diamond cubic silicon (space group Fd-3m), In–Zn defect pair (In_{Si}–Zn_{Si}), charge 0, spin 1/2, about Cs symmetry, nucleus: Si with 1 Zn at 2.32 Å and 3 Si at 2.33 to 2.36 Å, 4.07 Å from the atom with the most spin | DFT-HSE06 (remark: the cell is far too small for this state; rough, as it's sensitive to the k-mesh; the isotropic part lacks core polarization) | isotropic ²⁹Si hyperfine coupling a: 12.2 MHz | axial ²⁹Si hyperfine coupling b (A∥ = a + 2b): -1.28 MHz